Simulation summary

La2RhIn8 (P4/mmm), r2SCAN structure; LAK; mean Fermi velocity v$_{F}$: 7.75 ×10⁵ m/s
CuAu-ordered Ga$_{0.5}$Al$_{0.5}$As (P$\bar{4}$m2), point defect Ta$_\text{Al}$, atomically ordered alloy, growth limit most favourable to defect formation, tantalum and aluminum chemical potentials of -0.93 and -0.91 eV, respectively, measured from the elements; r2SCAN with HSE06 band edges (remark: not checked against measurements); ΔE$_{f}$(q = +2) with the Fermi energy at the VBM: 1.48 eV; ΔE$_{f}$(q = +1) with the Fermi energy at the VBM: 1.83 eV; ΔE$_{f}$(q = 0) with the Fermi energy at the VBM: 2.67 eV; ΔE$_{f}$(q = -1) with the Fermi energy at the VBM: 4.70 eV; ΔE$_{f}$(q = -2) with the Fermi energy at the VBM: 7.14 eV; formation energy with the Fermi level at midgap: 2.67 eV
zinc selenide, point defect Br$_\text{Se}$; r2SCAN meta-GGA; Bader charge on Br for defect charge state q = +1: -0.58 e
(110)-oriented silicon terminated with one hydrogen per topmost surface atom, reaction Si-H* + B2H6 → Si-B2H5* + H2, lateral cell area: 1.25 nm²; r2SCAN+rVV10 (remark: not checked against measurements); ΔE, separated reactants → separated products: 0.13 eV
amorphous Al$_{2}$O$_{3}$ with 7.2×10¹⁴ OH/cm², MoOCl4 adsorbed on a full inhibitor layer of ethanol (bound by EtOH + OH* → C2H5O* + H2O; 5.4 per nm²), lateral cell area: 1.11 nm²; transition-state theory on optB88-vdW//r2SCAN+rVV10 (remark: not checked against measurements; one patch of a glass that a learned potential made; the slab has a lower form; with estimated vibrations); log10(k$_{des}$/s⁻¹) for molecular desorption at 250 °C: 11.0; log10(k$_{des}$/s⁻¹) for molecular desorption at 400 °C: 12.2; log10(k$_{des}$/s⁻¹) for molecular desorption at 550 °C: 13.0
bare Cu(111), one impact of a neutral 50 eV Ar atom, incident along the normal, aimed at a point 0.1 Å from the highest Cu atom, on a line that passes 0.10 Å from Cu at the top and 1.36 Å from Cu 2.1 Å below the top, slab at 0 K; r2SCAN molecular dynamics (remark: not checked against measurements; one trajectory, not a mean); kinetic energy retained by the reflected argon: 5.21 eV; ratio of outgoing to incoming kinetic energy for scattered argon: 10.4 %; Ar reflection angle (from the surface normal): 19 °; scattering angle of reflected Ar relative to the incident direction: 161 °
bare Mo(110) surface, surface Mo atom (bonded to 10 Mo, and to O of the adsorbate; 0.1 Å above the adsorbate-free surface's top heavy atom) beside intact adsorbed NO, at a coverage of 0.89/nm²; PBEsol ΔSCF on r2SCAN+rVV10 geometries; BE(Mo 3d5/2) relative to the Fermi edge with single-line experimental calibration: 227.82 eV; binding energy offset of the molybdenum 3d5/2 photoemission peak from the substrate's own peak: -0.08 eV
quartz (silica) (P3$_{2}$21), point defect Mg$_\text{Si}$, charge -1, spin 1/2, about C1 symmetry, nucleus: Si with 4 O at 1.60 to 1.65 Å, 1.65 Å from the atom with the most spin; PBEsol on HSE06 geometries (remark: HSE06, which gave the structure, may spread the hole too far; the isotropic part lacks core polarization); isotropic HFCC of ²⁹Si: 24.3 MHz; A$_{dip}$(²⁹Si) (A∥ = A$_{iso}$ + 2A_dip): -0.83 MHz
RuH(CO) → RuH + CO (gas phase); CCSD(T)//ωB97X-D3(BJ) (remark: not checked against measurements); bond dissociation energy D_0: 2.17 eV
amorphous InGaZnO4 (cooled at 270 K/ps), In atom (bonded to 5 O and 1 H; to 6 O without the defect; 2.35 Å from the defect) at an O vacancy holding two H (charge +2; as one H on metal and a hydroxyl; the missing O was bonded to 2 In and 1 Ga; nearest metals Ga at 1.8 Å, In at 2.4 Å, Zn at 2.9 Å, In at 3.0 Å and In at 3.7 Å); r2SCAN meta-GGA (remark: such values missed their lab check, which had only other elements; a learned potential made the glass); ¹¹⁵In nuclear quadrupole coupling constant (C_Q): -320 MHz; asymmetry parameter η of the electric field gradient tensor: 0.55
pristine Ru(0001), reaction CHO2* + H2O → HCOOH + OH* at a full inhibitor layer of HCOOH (bound by HCOOH → CHO2* + ½ H2; 7.6 per nm²), 1.57 nm² slab cell, gas phase at 10 Pa; transition-state theory on r2SCAN+rVV10 (remark: this method missed its lab check on layers' densities and losses; other bonds change too); common logarithm of the rate coefficient for the reverse process (per second) at 250 °C: 2.7; E$_{a}$,des of the gaseous product at 250 °C (Arrhenius): 1.18 eV; log10(A$_{des}$ / s⁻¹) for the gaseous product at 250 °C: 19.6; 250 °C desorption rate constant of the gaseous product, as log10(k/s⁻¹): 8.3
bixbyite In2O3 (Ia-3), C on O's site next to interstitial H, charge +1, C1 symmetry, local vibrational mode: the 6th highest of 6, in a phonon gap; r2SCAN meta-GGA (remark: its lab check passed, but had no case like this; may lie within the host's longitudinal optical band); change in harmonic wavenumber when the defect's carbon-12 atom is replaced by carbon-13: -1.5 cm^-1
bare NiSi(010), in the setting Pnma, whose b is the shortest axis, surface Si atom (bonded to 4 Ni, and to In of the adsorbate; level with the adsorbate-free surface's top heavy atom; one of 2 alike) beside reacted InMe3 (split into CH3In (on Ni and Si) and 2 × CH3 (on Si)), coverage 0.89 per nm²; RPBE ΔSCF on r2SCAN+rVV10 geometries (remark: its lab check passed, but had no case like this; the thin slab distorts; the surface is metastable, as it has a lower form; other products may be lower); BE(Si 2p3/2) relative to the Fermi edge with single-line experimental calibration: 99.24 eV; binding energy offset of the silicon 2p3/2 photoemission peak from the substrate's own peak: -0.43 eV
NH$_{2}$- and NH-covered beta-phase Si$_{3}$N$_{4}$(0001) (6.0 and 6.0 per nm², respectively), Hf atom (bonded to 4 F, and to N of the surface) of intact adsorbed HfF4, at a coverage of 0.67/nm²; r2SCAN+rVV10; smallest bonded Hf–F distance: 1.89 Å; longest Hf–F bond length: 1.97 Å; Hf–N bond length to the surface: 2.24 Å; height above the topmost non-hydrogen atom of the adsorbate-free surface: 1.9 Å
Y-doped wurtzite Al$_{0.75}$Sc$_{0.25}$N with Y on 8.33% of cation sites, (0001) film, -1% epitaxial strain, one Al$_{32}$Sc$_{12}$Y$_{4}$N$_{48}$ SQS supercell, single-domain state; r2SCAN+rVV10 (remark: not checked against measurements); stress-form piezoelectric constant (e33): 2.12 C/m²; stress-form piezoelectric constant (e31): -0.76 C/m²; stress-form piezoelectric constant (e15): -0.39 C/m²; e31,f piezoelectric coefficient of a substrate-clamped film: -1.89 C/m²
Mg–Pd pair (neutral atoms, isolated), zero of energy at infinitely separated atoms, lowest electronic state obtained; scalar-relativistic PBE0 (remark: not checked against measurements); V(r = 1.1 Å): 58.82 eV; V(r = 1.2 Å): 36.76 eV; V(r = 1.3 Å): 22.81 eV; V(r = 1.4 Å): 14.00 eV; V(r = 1.5 Å): 8.383 eV; V(r = 1.6 Å): 4.750 eV
dissociation of adsorbed NHN into adsorbed NH and adsorbed N on the N-terminated (10$\bar{1}$1) surface of ε-TaN; rev-vdW-DF2; transition-state N–N bond length for the bond being broken: 2.00 Å; ν$_{imag}$ of the transition state (magnitude, slab frozen): 447 cm^-1; q$_{ads}$(TS), net Bader charge: -1.79 e; ZPVE correction to the forward barrier height: -0.08 eV
OH-terminated m-HfO$_{2}$($\bar{1}$11) (terminal OH: 2.3 nm⁻², bridging OH: 2.3 nm⁻²), N atom (bonded to 2 C and Hf, and to Hf of the surface; one of 2 alike) of intact adsorbed Hf(NEtMe)4, at a coverage of 0.76/nm²; HSE06 ΔSCF on r2SCAN+rVV10 geometries (remark: not checked against measurements); XPS chemical shift of N 1s referenced to N bonded to 2 C and one Hf in TEMAHf vapor: -0.08 eV
Ir(111), with a quarter layer of O in fcc hollows (2×2), C atom (in CH3; bonded to 3 H, and to O of the surface) of reacted AlMe2(OiPr) (split into C4H10AlO (on Ir and O) and CH3 (on O)), coverage 0.98 per nm²; r2SCAN ΔSCF on r2SCAN+rVV10 geometries (remark: not checked against measurements; other products may be lower); shift in carbon 1s binding energy from that of C bonded to 3 H and Al in vapor-phase dimethylaluminum isopropoxide (DMAI), once the pre-adsorption surface work function is added: 1.66 eV; initial-state part of the C 1s shift (relative to C bonded to 3 H and Al in gaseous AlMe2(OiPr), after adding the adsorbate-free surface's work function): 3.43 eV; final-state (screening) part of the C 1s shift (relative to C bonded to 3 H and Al in gaseous AlMe2(OiPr), after adding the adsorbate-free surface's work function): -1.77 eV
monoclinic (P21/c) Hf0.5Zr0.5O2 with Ge on 6.25% of the cation sites, clamped to the polar phase's (001) plane at +3% biaxial strain, in its own lowest orientation, one quasi-random Hf15Zr15Ge2O64 cell; r2SCAN+rVV10 (remark: not checked against measurements); mean static dielectric constant at fixed strain: 19.2; static permittivity normal to the film at fixed strain, with its long axis in the film's plane and its twofold axis in the film's plane: 20.9; average high-frequency dielectric constant ε$_{∞}$: 4.68; smallest principal value of ε$_{r}$^S (static): 16.5; middle principal static relative permittivity at fixed strain: 19.9; maximum principal value of the clamped static dielectric tensor (constant strain): 21.0
Al–Sr pair (neutral atoms, isolated), lowest-energy state found, classical scattering from the repulsive branch, as a function of c.m. collision energy; scalar-relativistic LDA (remark: not checked against measurements); elastic momentum-transfer cross section Q$_{m}$ at 100 eV: 3.91 Å²; elastic momentum-transfer cross section Q$_{m}$ at 300 eV: 2.13 Å²; elastic momentum-transfer cross section Q$_{m}$ at 1000 eV: 1.02 Å²; elastic momentum-transfer cross section Q$_{m}$ at 3000 eV: 0.472 Å²
the reaction CH3* → CH2* + H* on Si-terminated HfSi(210) (axes b < c < a); RPBE//rev-vdW-DF2 (remark: not checked against measurements); reaction energy relative to isolated adsorbed species, without coadsorbate interactions: -0.04 eV
defect complex of an indium vacancy and an added hydrogen atom near the a-Al$_{2}$O$_{3}$/a-In$_{3}$GaZn$_{2}$O$_{8}$ heterointerface, a-In$_{3}$GaZn$_{2}$O$_{8}$ side of interface 1, d = 2.3 Å; HISS (remark: one site in one model; not checked against measurements); H binding energy at fixed charge state q = 0 (free-atom reference, positive = bound): 4.86 eV
Ga$_{2}$O$_{3}$ in the amorphous phase, O atom (bonded to 3 Ga at 1.87 to 1.88 Å), sample 2, generated by quenching, no defect introduced; HSE06 on r2SCAN geometries (remark: such values missed their lab check; a learned potential made the glass); electric quadrupole coupling constant C_Q of the O-17 nucleus: 5.74 MHz
(001)-(2×1) surface of Si, clean away from the reaction site, reaction H* + H* → H2(g) (recombinative desorption) at facing atoms of two dimer rows (Si-H and Ge-H), 2.36 nm² slab cell; rev-vdW-DF2//r2SCAN+rVV10 (remark: not checked against measurements; a bare dimer is flat rather than buckled in some state; a state with two lone dangling bonds may have a lower, spin-polarized form; includes a rearrangement after desorption; its electronic state is in doubt); energy cost of desorbing the gaseous product from the surface: -0.68 eV
gaseous Ru(C4H6)(CO)3, name: (butadiene)tricarbonylruthenium; PBE0-D3(BJ)//ωB97X-D3(BJ) (remark: not checked against measurements); ionization energy without geometry relaxation: 8.35 eV; adiabatic ionization potential: 7.66 eV; AEA (anion rearranges): 0.56 eV; anion vertical detachment energy (after anion rearrangement): 2.37 eV
Cu$_{2}$O(100) model of the Cu native oxide, with 5.6 bridging OH sites per nm², reaction O-H* + HfCp(OMe)3 → O-Hf(C5H5)(OMe)2* + MeOH (HfCp(OMe)3 = (cyclopentadienyl)trimethoxohafnium), 1.43 nm² slab cell, gas phase at 10 Pa; transition-state theory on HSE06-D3(BJ)//r2SCAN+rVV10 (remark: r2SCAN+rVV10 missed its lab check on sticking probabilities); log10 of net reaction events per site per second at 150 °C, disregarding competing reactions: 4.1; log10 of net reaction events per site per second at 250 °C, disregarding competing reactions: 4.1; log10 of net reaction events per site per second at 350 °C, disregarding competing reactions: 4.0; log10 of net reaction events per site per second at 450 °C, disregarding competing reactions: 3.5
gaseous TaCl3(NC4H8), name: trichloro(pyrrolidino)tantalum; ωB97M-V//ωB97X-D3(BJ) (remark: not checked against measurements); adiabatic ionization potential: 6.33 eV
the reaction CH3CH2CH3* → CH3CH2CH2* + H* on Si-terminated MnP-type RhSi(011) (axes b < a < c); RPBE//rev-vdW-DF2; apparent activation energy relative to the gas-phase reactant: 1.55 eV
AlN(10-10), with one NH2 on each top Al and one H on each top N, band of the bend of NH bonded to three Al (the higher in wavenumber of 2 such; 2 modes per cell) at the reacting site before the step N-H* + HfCl4 → N-HfCl3* + HCl, 0.9 nm² cell; r2SCAN+rVV10; harmonic wave number of the lowest-energy mode in the band: 1000 cm^-1; upper end of the band's harmonic frequency range: 1006 cm^-1
3C-SiC:Bi (F-43m, 0.926% of Si sites, [Bi] = 4.5×10²⁰ cm⁻³), periodically repeated neutral dopants, lattice constants fixed at the undoped r2SCAN values, no SOC; LAK on r2SCAN geometries (remark: the same calculation in HSE06 missed its lab check); calculated host band gap change from the same number of free electrons alone (jellium countercharge, no dopant atoms): -0.015 eV; optical effective mass of the undoped host with the same number of electrons added in a jellium background: 0.336 m₀; unscreened Drude plasma energy with the dopants replaced by jellium at the same free-electron density: 1.36 eV
carbon-depositing step CNH$_{2}$* → NH$_{2}$* + C* on mixed hafnium/nitrogen-terminated HfN(100); rev-vdW-DF2 (remark: the program warned about an electronic state); C-N separation at the saddle point for the dissociating bond: 2.10 Å; ν$_{imag}$ of the transition state (magnitude, slab frozen): 336 cm^-1; q$_{ads}$(TS), net Bader charge: -0.72 e; ZPVE correction to the forward barrier height: -0.08 eV